{"compound": "baddeleyite-type hafnium(IV) oxide", "system": "defect pair of nitrogen at the oxygen position and titanium at the hafnium position (NO–TiHf), S = 1/2 center of charge +2 and roughly C1 symmetry, on the O site coordinated by 3 Hf at 2.08 Å on average", "method": "HSE06", "net spin magnetization summed over all Hf sites [electrons]": 0.01, "net spin magnetization summed over all N sites [electrons]": 0.79, "net spin magnetization summed over all O sites [electrons]": 0.23, "net spin magnetization summed over all Ti sites [electrons]": -0.04}